DFT results

At the r2SCAN+rVV10 level, the etch step (*Si)(*SiF)2SiF + H(g) → (*SiF)2SiHF + *Si• (H• breaking the Si-Si back bond) on Si(110) surface with each topmost Si atom bonded to one F atom (1.25 nm² cell) shows a length of the newly formed Si–H bond in the product of 1.49 Å.
At the HSE06 on r2SCAN geometries level, an O atom (bonded to 1 In, 2 Ga and 1 Zn at 1.84 to 2.36 Å) in amorphous 4:2:3 indium-gallium-zinc oxide (defect-free, quenched sample 1) (remark: such values missed their lab check; a learned potential made the glass; the sign means little, as η is near 1) shows a C_Q (e²qQ/h) of ¹⁷O of 3.58 MHz.
At the DD-r2SCAN level, interstitial Rh in monoclinic HfO2 (P21/c) (net spin 1 μB at charge 0 and 0 μB at charge -1) (remark: one charge is never the lowest (negative U); a lower electronic state was found; one vibration describes it poorly; the host also self-traps holes; such barriers missed their lab check, and real ones can be far lower) shows a Marcus barrier for valence-band hole capture by the -1 charge state of 1.40 eV.
According to DFT-r2SCAN, a Zn atom (bonded to 3 O; 3.84 Å from the defect) at an O vacancy (charge +2; the missing O was bonded to 1 In, 1 Ga and 1 Zn; nearest metals In at 2.3 Å, Zn at 2.5 Å, Ga at 2.7 Å, In at 3.4 Å and In at 3.5 Å) in amorphous 1:1:4 indium-gallium-zinc oxide (remark: such values missed their lab check; a learned potential made the glass) has a ⁶⁷Zn C_Q of 52.7 MHz and an EFG tensor asymmetry of 0.32.
At the DFT-r2SCAN level, S on Si's site in zinc-blende SiGe (F-43m) (an ordered alloy, charge +2) (remark: such values missed their lab check; one k-point can split like atoms by about 0.3 eV; the frozen core may make Si's shifts 10 to 20% too large) shows an initial-state Si 2p BE shift vs. the perfect crystal (avg. of 9 atoms, 3.9 Å from defect center) of 0.54 eV and an initial-state Si 2p BE shift vs. the perfect crystal (avg. of 3 atoms, 4.0 Å from defect center) of 0.55 eV.
At the rev-vdW-DF2 level, the reaction SiClOC(CH3)(CHC(CH3)(O))* → acac* + SiCl* on Ni/Si-terminated NiSi(010) (axes b < a < c) (acac: acetylacetonate) shows a length of the breaking O-Si bond in the transition state of 2.27 Å, an imaginary frequency of the transition state (magnitude, rigid slab) of 47 cm^-1, a net Bader charge of the adsorbate at the transition state of -1.86 e and a zero-point vibrational energy correction to the forward reaction barrier of -0.01 eV.
According to ωB97M-V//ωB97X-D3(BJ), gaseous HfCl2(NH2)⁺ (cation of: amidodichlorohafnium) has a spin degeneracy of the electronic ground state of 1.
According to PBEsol ΔSCF on HSE06 geometries, an N atom (bonded to 4 Ga at 1.92 to 1.99 Å; 2.4 Å from the defect's centre; 6.0 Å into the GaN from the interface at the N face (000-1) of GaN) at interstitial H (charge -1; 4.6 Å into the GaN from the interface at the N face (000-1) of GaN) in a stack of SiO2 on polar GaN surfaces (remark: atoms' shifts narrowly missed their lab check; one small model of the interface) has an E_B(N 1s) − ⟨E_B⟩(N 1s inside defect-free GaN) of -0.50 eV, a nitrogen 1s chemical shift excluding final-state screening, referred to the average photoemission line inside the GaN without the defect of -0.45 eV and a total N 1s BE shift minus its initial-state part (ref. mean line inside defect-free GaN) of -0.05 eV.
According to optB88-vdW//r2SCAN+rVV10, the reaction O-[C4H12NSi]* + MoO2Cl2 → O-MoOCl2(O[C4H12NSi])* at a full inhibitor layer of bis(dimethylamino)dimethylsilane (bound by SiMe2(NMe2)2 + H* → SiC4H12N* + C2H7N; 0.7 per nm²) on methylated amorphous SiO2 (a model of SiOCH), with 2.8 Si-CH3 and 1.4 OH per nm² (1.45 nm² cell) (remark: not checked against measurements; from a constrained structure, not a true saddle; one patch of a glass that a learned potential made; the slab may have a lower form) has an apparent barrier (transition state vs. separated reactants) of 1.19 eV and an activation energy from the adsorbed state of 1.83 eV.
At the scalar-relativistic Hartree-Fock level, a pair of neutral Ni and Kr atoms in vacuum (lowest electronic state found, head-on collision, by centre-of-mass energy) (remark: not checked against measurements) shows a minimum approach distance at an energy of 1000 eV of 0.583 Å and a minimum approach distance at an energy of 3000 eV of 0.4042 Å.
According to PBE0-D3(BJ)//ωB97X-D3(BJ), the gas-phase ion-pair formation e⁻ + Zr(OEt)4 → Zr(OEt)3⁺ + OEt⁻ + e⁻ (remark: not checked against measurements) has a thermodynamic threshold (T = 0 K) of 8.90 eV.
At the r2SCAN+rVV10 on rescaled rev-vdW-DF2 geometries level, subsurface interstitial C under the Si-terminated IrSi(011) surface (axes b < a < c, 1.3 C atoms/nm², most stable site 2.15 to 4.3 Å deep) (remark: the same calculation in rev-vdW-DF2 missed its lab check on pure metals; a whole plane shifted sideways, so it may depend on the slab's size) shows a C absorption energy relative to CH4(g) − 2 H2(g) (negative if exothermic) of 3.63 eV and a relative energy (on-surface carbon taken as zero) of 0.74 eV.
At the DFT-r2SCAN level, a defect pair of a C-for-O substitution and a N-for-O substitution in alpha-Al2O3 (charge +3) (remark: such values missed their lab check) shows an O 1s E_B(defective) − E_B(pristine) in the initial-state picture for an atom 3.3 Å from the defect centre of 1.40 eV and an O 1s E_B(defective) − E_B(pristine) in the initial-state picture for an atom 3.8 Å from the defect centre of 1.45 eV.
At the ωB97X-D3(BJ) level, gaseous NBr (name: nitrogen monobromide) shows a ZPVE of 0.046 eV and a harmonic vibrational wavenumber of 735 cm^-1.
At the rev-vdW-DF2 level, the CH3F adsorbate on the Co/Si-terminated CoSi(100) facet (remark: this method missed its lab check) shows an E_ad (negative = bound) of -0.36 eV and a formation energy taking CH4(g), HF(g) and H2(g) as reference states of 0.76 eV.
At the r2SCAN on r2SCAN+rVV10 geometries level, a C atom (in C4H4S; bonded to H, C and S, and to Co of the surface) of reacted thiophene (rearranged) on bare Co(0001) (coverage 1.19 per nm²) (remark: other products may be lower) shows a Bader charge on C in the ground state of -0.28 e, a Bader charge on C in the core-hole state, including the charge of the hole of -1.22 e and a screening electrons gained by the adsorbate with the core hole (Bader count, which overstates charge transfer) of 0.92.